DFT results

the aqueous cleavage of the Si-O bond of Si(OH)3-OSn(OH)3 (a cluster model of a silicate of Sn) by HF with H3O⁺, 3 further explicit waters, etchant at 1 mol/L, its parts already together, associative path by LC-ωPBE-D3(BJ)/SMD//B3LYP-D4 (remark: this method missed its lab check; includes the metal's uptake of water; the metal may hold too few waters; forms with a further bridge, which can be much lower, were left out) => Gibbs energy of the reactant complex relative to the separated reactants (25 °C) -63.9 kJ/mol, Gibbs energy of the first transition state relative to the separated reactants (Si-F forms and H transfer, 25 °C) -17.4 kJ/mol, Gibbs energy of the first intermediate relative to the separated reactants (adduct, 25 °C) -31.8 kJ/mol, Gibbs energy of the second transition state relative to the separated reactants (2 H transfers, 25 °C) -24.1 kJ/mol, Gibbs energy of the second intermediate relative to the separated reactants (adduct, 25 °C) -50.8 kJ/mol, Gibbs energy of the third transition state relative to the separated reactants (Si-O breaks, 25 °C) -30.4 kJ/mol
Si-O bond breaking by H<sub>2</sub>F<sub>3</sub>⁻(aq) in SiO<sub>2</sub> modeled as a Si(OSiH<sub>3</sub>)<sub>2</sub>F-OSiH<sub>3</sub> cluster, 3 extra explicit H2O, [etchant] = 1 M, associative pathway by LC-ωPBE-D3(BJ)/SMD//B3LYP-D4 (remark: this method missed its lab check) => Gibbs energy of the reactant complex relative to the separated reactants (25 °C) 32.4 kJ/mol, Gibbs energy of the first transition state relative to the separated reactants (Si-F forms and H transfer, 25 °C) 51.3 kJ/mol, Gibbs energy of the intermediate relative to the separated reactants (adduct, 25 °C) 23.3 kJ/mol, Gibbs energy of the second transition state relative to the separated reactants (Si-O breaks and 2 H transfers, 25 °C) 54.9 kJ/mol, Gibbs energy of the product complex relative to the separated reactants (25 °C) 12.7 kJ/mol
aqueous-phase Si–O bond scission in the SiO<sub>2</sub> model cluster Si(OH)F<sub>2</sub>-OSiH<sub>3</sub> by H2O with the assistance of ethylenediamine (EDA), 3 extra explicit H2O, [etchant] = 1 M, associative pathway by ωB97M-V/SMD//B3LYP-D4 (remark: this method missed its lab check) => Gibbs energy of the reactant complex relative to the separated reactants (25 °C) -17.1 kJ/mol, Gibbs energy of the first transition state relative to the separated reactants (Si-O forms and H transfer, 25 °C) 16.8 kJ/mol, Gibbs energy of the intermediate relative to the separated reactants (adduct, 25 °C) -8.3 kJ/mol, Gibbs energy of the second transition state relative to the separated reactants (Si-O breaks, 25 °C) 16.4 kJ/mol, Gibbs energy of the product complex relative to the separated reactants (25 °C) -15.5 kJ/mol
the aqueous cleavage of the Si-Br bond of SiH3-Br by OH⁻, 3 further explicit waters, etchant at 1 mol/L, direct path with no adduct by DLPNO-CCSD(T)/CBS//B3LYP-D4 plus ωB97M-V/SMD solvation (remark: this method missed its lab check) => Gibbs energy of the reactant complex relative to the separated reactants (25 °C) 31.7 kJ/mol, Gibbs energy of the product complex relative to the separated reactants (25 °C) -108.5 kJ/mol
Si-O bond breaking by OH⁻(aq) in SiO<sub>2</sub> modeled as a Si(OH)<sub>2</sub>F-OSiH<sub>3</sub> cluster, 3 extra explicit H2O, [etchant] = 1 M, associative pathway by DLPNO-CCSD(T)/CBS//B3LYP-D4 plus ωB97M-V/SMD solvation (remark: this method missed its lab check) => Gibbs energy of the reactant complex relative to the separated reactants (25 °C) -24.8 kJ/mol, Gibbs energy of the first transition state relative to the separated reactants (Si-O forms and 2 H transfers, 25 °C) 34.0 kJ/mol, Gibbs energy of the intermediate relative to the separated reactants (adduct, 25 °C) -26.0 kJ/mol, Gibbs energy of the second transition state relative to the separated reactants (Si-O breaks, 25 °C) 8.6 kJ/mol, Gibbs energy of the product complex relative to the separated reactants (25 °C) -21.4 kJ/mol
aqueous-phase Si–N bond cleavage by H2O in the silicon nitride model cluster Si(OH)<sub>3</sub>-NH<sub>2</sub>, no further explicit waters, etchant at 1 mol/L, associative path by PBE0-D3(BJ)/SMD//B3LYP-D4 (remark: this method missed its lab check) => Gibbs energy of the reactant complex relative to the separated reactants (25 °C) 4.9 kJ/mol, Gibbs energy of the first transition state relative to the separated reactants (Si-O forms and H transfer, 25 °C) 84.7 kJ/mol, Gibbs energy of the intermediate relative to the separated reactants (adduct, 25 °C) -11.0 kJ/mol, Gibbs energy of the second transition state relative to the separated reactants (Si-N breaks, 25 °C) 1.4 kJ/mol, Gibbs energy of the product complex relative to the separated reactants (25 °C) -43.9 kJ/mol
aqueous TaO(OH)<sub>2</sub>-OTaO(OH)<sub>2</sub> + F⁻ reaction (Ta–O cleavage, Ta<sub>2</sub>O<sub>5</sub> cluster model), pathway with the entering group first bound to the metal, at 1 M etchant with 3 more explicit waters by LC-ωPBE-D3(BJ)/SMD//B3LYP-D4 (remark: this method missed its lab check; includes the metal's uptake of water; the metal may hold too few waters; forms with a further bridge, which can be much lower, were left out) => Gibbs energy of the reactant complex relative to the separated reactants (25 °C) -53.2 kJ/mol, Gibbs energy of the first transition state relative to the separated reactants (Ta-F forms, 25 °C) -34.6 kJ/mol, Gibbs energy of the intermediate relative to the separated reactants (with the bond whole and a new group other than water on the metal, 25 °C) -88.6 kJ/mol, Gibbs energy of the second transition state relative to the separated reactants (Ta-O breaks, 25 °C) -31.1 kJ/mol, Gibbs energy of the product complex relative to the separated reactants (25 °C) -66.6 kJ/mol
aqueous reaction Si(NHSiH<sub>3</sub>)<sub>2</sub>(OH)-OSiH<sub>3</sub> + H<sub>3</sub>O⁺ (acid hydrolysis of the Si-O bond, silicon oxynitride cluster model), 3 extra explicit H2O, [etchant] = 1 M, associative pathway by r2SCAN-D4/SMD//B3LYP-D4 (remark: this method missed its lab check) => Gibbs energy of the reactant complex relative to the separated reactants (25 °C) 25.3 kJ/mol, Gibbs energy of the first transition state relative to the separated reactants (Si-O forms, 25 °C) 53.6 kJ/mol, Gibbs energy of the first intermediate relative to the separated reactants (adduct, 25 °C) 28.8 kJ/mol, Gibbs energy of the second transition state relative to the separated reactants (3 H transfers, 25 °C) 50.1 kJ/mol, Gibbs energy of the second intermediate relative to the separated reactants (adduct, 25 °C) 1.5 kJ/mol, Gibbs energy of the third transition state relative to the separated reactants (Si-O forms, 25 °C) 47.7 kJ/mol
the aqueous cleavage of the Si-Si bond of Si(OH)3-SiH3 (a cluster model of silicon) by water (helped by H3PO4), 3 further explicit waters, etchant at 1 mol/L, associative path by ωB97M-V/C-PCM//B3LYP-D4 (remark: this method missed its lab check) => Gibbs energy of the reactant complex relative to the separated reactants (25 °C) 31.9 kJ/mol, Gibbs energy of the intermediate relative to the separated reactants (adduct, 25 °C) 86.3 kJ/mol, Gibbs energy of the second transition state relative to the separated reactants (Si-Si breaks and 3 H transfers, 25 °C) 104.3 kJ/mol, Gibbs energy of the product complex relative to the separated reactants (25 °C) -84.7 kJ/mol
Sn-O bond scission by aqueous OH⁻ in Sn(OH)<sub>3</sub>-OSi(OH)<sub>3</sub> (a model cluster for Sn silicate), 3 additional explicit water molecules, 1 M etchant, hydrolysis by ωB97M-V/C-PCM//B3LYP-D4 (remark: this method missed its lab check; includes the metal's uptake of water; the metal may hold too few waters; forms with a further bridge, which can be much lower, were left out) => Gibbs energy of the reactant complex relative to the separated reactants (25 °C) -117.5 kJ/mol, Gibbs energy of the product complex relative to the separated reactants (25 °C) -96.3 kJ/mol
Ge-Sn bond-breaking step in wet etching of GeSn (modeled by the GeF<sub>3</sub>-SnH<sub>3</sub> cluster) by liquid water, extra explicit H2O: 3, medium: pure water, mechanism: associative by ωB97M-V/SMD//B3LYP-D4 (remark: this method missed its lab check) => Gibbs energy of the reactant complex relative to the separated reactants (25 °C) 25.5 kJ/mol, Gibbs energy of the first intermediate relative to the separated reactants (adduct, 25 °C) 40.3 kJ/mol, Gibbs energy of the second transition state relative to the separated reactants (Ge-Sn breaks and 2 H transfers, 25 °C) 171.8 kJ/mol, Gibbs energy of the second intermediate relative to the separated reactants (with the bond broken and a new group on the center, 25 °C) 163.8 kJ/mol, Gibbs energy of the third transition state relative to the separated reactants (H transfer, 25 °C) 171.2 kJ/mol, Gibbs energy of the product complex relative to the separated reactants (25 °C) 42.6 kJ/mol
Si–Ge oxidation reaction between HO<sub>2</sub>⁻ and the Si(GeH<sub>3</sub>)F<sub>2</sub>–GeH<sub>3</sub> molecular cluster model of SiGe in aqueous solution, microsolvated by 3 additional H2O, c(etchant) = 1 mol/L, oxidation in multiple steps by PBE0-D3(BJ)/SMD//B3LYP-D4 (remark: this method missed its lab check) => Gibbs energy of the reactant complex relative to the separated reactants (25 °C) 27.7 kJ/mol, Gibbs energy of the intermediate relative to the separated reactants (adduct, 25 °C) -37.4 kJ/mol, Gibbs energy of the second transition state relative to the separated reactants (Ge-O forms, Si-Ge breaks, O-O breaks and H transfer, 25 °C) -23.3 kJ/mol, Gibbs energy of the product complex relative to the separated reactants (25 °C) -487.4 kJ/mol
Si-O bond-breaking step in wet etching of SiO<sub>2</sub> (modeled by the Si(OH)<sub>3</sub>-OSi(OH)<sub>3</sub> cluster) by liquid water, extra explicit H2O: 3, medium: pure water, mechanism: associative by DLPNO-CCSD(T)/CBS//B3LYP-D4 plus ωB97M-V/SMD solvation (remark: this method missed its lab check) => Gibbs energy of the reactant complex relative to the separated reactants (25 °C) 4.4 kJ/mol, Gibbs energy of the intermediate relative to the separated reactants (adduct, 25 °C) 92.7 kJ/mol, Gibbs energy of the product complex relative to the separated reactants (25 °C) 18.4 kJ/mol
attack by H<sub>2</sub>O<sub>2</sub>, with retention of its O–O bond, that ruptures the Zr–O bond of a Zr(OH)<sub>2</sub>F-OZr(OH)<sub>3</sub> cluster representing ZrO<sub>2</sub> in aqueous medium, pathway with the entering group first bound to the metal, at 1 M etchant with 3 more explicit waters by ωB97M-V/C-PCM//B3LYP-D4 (remark: this method missed its lab check; includes the metal's uptake of water; the metal may hold too few waters; forms with a further bridge, which can be much lower, were left out) => Gibbs energy of the reactant complex relative to the separated reactants (25 °C) -69.6 kJ/mol, Gibbs energy of the first intermediate relative to the separated reactants (with the bond whole and a new group other than water on the metal, 25 °C) -102.7 kJ/mol, Gibbs energy of the second transition state relative to the separated reactants (H transfer, 25 °C) -96.5 kJ/mol, Gibbs energy of the second intermediate relative to the separated reactants (with the bond whole and a new group other than water on the metal, 25 °C) -136.6 kJ/mol, Gibbs energy of the third transition state relative to the separated reactants (Zr-O breaks, 25 °C) -21.4 kJ/mol, Gibbs energy of the product complex relative to the separated reactants (25 °C) -79.2 kJ/mol
aqueous cleavage of the Si-H bond of Si-H on the dimer of a nine-atom cage cut from Si(100) and capped with H (a cluster model of silicon) by HF, reactants plus 3 explicit H2O, etchant conc. 1 M, direct non-adduct route by PBE0-D3(BJ)/SMD//B3LYP-D4 (remark: this method missed its lab check) => Gibbs energy of the reactant complex relative to the separated reactants (25 °C) 26.6 kJ/mol, Gibbs energy of the transition state relative to the separated reactants (Si-F forms, Si-H breaks and 3 H transfers, 25 °C) 114.2 kJ/mol, Gibbs energy of the product complex relative to the separated reactants (25 °C) -8.1 kJ/mol
Ge–Si oxidation reaction between HO<sub>2</sub>⁻ and the Ge(SiH<sub>3</sub>)<sub>3</sub>–SiH<sub>3</sub> molecular cluster model of SiGe in aqueous solution, microsolvated by 3 additional H2O, c(etchant) = 1 mol/L, oxidation in multiple steps by r2SCAN-D4/SMD//B3LYP-D4 (remark: this method missed its lab check) => Gibbs energy of the reactant complex relative to the separated reactants (25 °C) 24.7 kJ/mol, Gibbs energy of the first intermediate relative to the separated reactants (with the bond whole, 25 °C) 3.8 kJ/mol, Gibbs energy of the second intermediate relative to the separated reactants (with the bond broken and nothing in its place, 25 °C) 2.5 kJ/mol, Gibbs energy of the third transition state relative to the separated reactants (Ge-O forms and O-O breaks, 25 °C) 7.3 kJ/mol, Gibbs energy of the product complex relative to the separated reactants (25 °C) -391.3 kJ/mol
Si–O bond cleavage in Si(OSiH<sub>3</sub>)<sub>3</sub>-OH (a cluster model of SiO<sub>2</sub>) by HF in aqueous solution, 3 extra explicit H2O, [etchant] = 1 M, associative pathway by DLPNO-CCSD(T)/CBS//B3LYP-D4 plus ωB97M-V/SMD solvation (remark: this method missed its lab check) => Gibbs energy of the reactant complex relative to the separated reactants (25 °C) 28.3 kJ/mol, Gibbs energy of the first transition state relative to the separated reactants (Si-F forms and 2 H transfers, 25 °C) 73.2 kJ/mol, Gibbs energy of the first intermediate relative to the separated reactants (adduct, 25 °C) 60.6 kJ/mol, Gibbs energy of the second transition state relative to the separated reactants (2 H transfers, 25 °C) 67.9 kJ/mol, Gibbs energy of the second intermediate relative to the separated reactants (adduct, 25 °C) 30.3 kJ/mol, Gibbs energy of the third transition state relative to the separated reactants (Si-O breaks, 25 °C) 44.7 kJ/mol
aqueous cleavage of the Ge-N bond of Ge(OH)3-NHGeH3 (a cluster model of germanium oxynitride) by H3PO4, 3 extra explicit H2O, [etchant] = 1 M, associative pathway by LC-ωPBE-D3(BJ)/SMD//B3LYP-D4 (remark: this method missed its lab check) => Gibbs energy of the reactant complex relative to the separated reactants (25 °C) -4.0 kJ/mol, Gibbs energy of the first transition state relative to the separated reactants (Ge-O forms, 25 °C) 8.1 kJ/mol, Gibbs energy of the intermediate relative to the separated reactants (adduct, 25 °C) -24.9 kJ/mol, Gibbs energy of the second transition state relative to the separated reactants (Ge-N breaks, 25 °C) 18.7 kJ/mol, Gibbs energy of the product complex relative to the separated reactants (25 °C) -37.0 kJ/mol
the aqueous cleavage of the Si-Si bond of SiH(SiH3)2-SiH3 (a cluster model of silicon) by HF2⁻ with NH4⁺, 3 further explicit waters, etchant at 1 mol/L, its parts already together, associative path by ωB97M-V/SMD//B3LYP-D4 (remark: this method missed its lab check) => Gibbs energy of the reactant complex relative to the separated reactants (25 °C) 27.2 kJ/mol, Gibbs energy of the first transition state relative to the separated reactants (Si-F forms, 25 °C) 85.9 kJ/mol, Gibbs energy of the intermediate relative to the separated reactants (adduct, 25 °C) 73.2 kJ/mol, Gibbs energy of the second transition state relative to the separated reactants (Si-Si breaks and 2 H transfers, 25 °C) 122.9 kJ/mol, Gibbs energy of the product complex relative to the separated reactants (25 °C) -46.8 kJ/mol
[GeF<sub>4</sub>-F]⁻ + OH⁻ reaction (Ge–F bond cleavage, aqueous), 3 extra explicit H2O, [etchant] = 1 M, associative pathway by DLPNO-CCSD(T)/CBS//B3LYP-D4 plus ωB97M-V/SMD solvation (remark: this method missed its lab check; continuum solvation is poor at so high a charge) => Gibbs energy of the reactant complex relative to the separated reactants (25 °C) 38.5 kJ/mol, Gibbs energy of the first transition state relative to the separated reactants (Ge-O forms and H transfer, 25 °C) 45.4 kJ/mol, Gibbs energy of the intermediate relative to the separated reactants (adduct, 25 °C) -64.9 kJ/mol, Gibbs energy of the second transition state relative to the separated reactants (Ge-F breaks, 25 °C) -9.6 kJ/mol, Gibbs energy of the product complex relative to the separated reactants (25 °C) -39.5 kJ/mol
aqueous cleavage of the Zn-O bond of Zn(OH)(H2O)2-OZn(OH)(H2O)2 (a cluster model of an oxide of In, Ga, Zn or Sn, such as IGZO or ITO) by water (helped by NH3), 3 additional explicit water molecules, 1 M etchant, hydrolysis by LC-ωPBE-D3(BJ)/SMD//B3LYP-D4 (remark: this method missed its lab check; includes the metal's uptake of water; the metal may hold too few waters; forms with a further bridge, which can be much lower, were left out) => Gibbs energy of the reactant complex relative to the separated reactants (25 °C) -13.5 kJ/mol, Gibbs energy of the transition state relative to the separated reactants (Zn-O breaks, 25 °C) 28.5 kJ/mol, Gibbs energy of the product complex relative to the separated reactants (25 °C) 5.4 kJ/mol
the aqueous cleavage of the Si-O bond of Si(CH3)3-OSi(OH)3 (a cluster model of a silylated oxide or low-k film) by H2O2 (keeping its O-O bond), 3 further explicit waters, etchant at 1 mol/L, associative path by LC-ωPBE-D3(BJ)/SMD//B3LYP-D4 (remark: this method missed its lab check) => Gibbs energy of the reactant complex relative to the separated reactants (25 °C) 20.3 kJ/mol, Gibbs energy of the intermediate relative to the separated reactants (adduct, 25 °C) 140.8 kJ/mol, Gibbs energy of the product complex relative to the separated reactants (25 °C) 43.2 kJ/mol
aqueous cleavage of the Si-Si bond of Si(SiH3)(CH3)(OH)-SiH3 (a cluster model of silicon with carbon) by F⁻, 3 extra explicit H2O, [etchant] = 1 M, associative pathway by r2SCAN-D4/SMD//B3LYP-D4 (remark: this method missed its lab check) => Gibbs energy of the reactant complex relative to the separated reactants (25 °C) 17.2 kJ/mol, Gibbs energy of the first transition state relative to the separated reactants (Si-F forms, 25 °C) 55.3 kJ/mol, Gibbs energy of the first intermediate relative to the separated reactants (adduct, 25 °C) 50.6 kJ/mol, Gibbs energy of the second transition state relative to the separated reactants (Si-Si breaks, 25 °C) 64.9 kJ/mol, Gibbs energy of the second intermediate relative to the separated reactants (with the bond broken and a new group on the center, 25 °C) 39.7 kJ/mol, Gibbs energy of the third transition state relative to the separated reactants (H transfer, 25 °C) 34.7 kJ/mol
OH⁻ attack on the H-rich nitride or polysilazane model cluster SiH<sub>2</sub>(NH<sub>2</sub>)-NHSiH<sub>3</sub> in water with rupture of the Si–N bond, 3 extra explicit H2O, [etchant] = 1 M, associative pathway by PBE0-D3(BJ)/SMD//B3LYP-D4 (remark: this method missed its lab check) => Gibbs energy of the reactant complex relative to the separated reactants (25 °C) 29.5 kJ/mol, Gibbs energy of the first transition state relative to the separated reactants (Si-O forms and H transfer, 25 °C) 50.1 kJ/mol, Gibbs energy of the intermediate relative to the separated reactants (adduct, 25 °C) 13.1 kJ/mol, Gibbs energy of the second transition state relative to the separated reactants (Si-N breaks and 2 H transfers, 25 °C) 42.2 kJ/mol, Gibbs energy of the product complex relative to the separated reactants (25 °C) -27.1 kJ/mol